Calculated properties

Compound  Case  Theory  Remark  Activation energy from the adsorbed state [eV]  TS energy vs. separated reactants [eV]  Activation energy for the back reaction [eV]  max(Ej − Ei) over all states i and later states j of the reaction path [eV]
otherwise H-covered Si(001)-2×1  reaction SiH3CH3(g) → SiH3* + CH3* (dissociative adsorption) at neighbouring atoms of two dimers in one row (bare Si and bare Si), 2.36 nm² cell  r²SCAN+rVV10  this method missed its lab check on barriers  1.00  0.70  3.20  1.00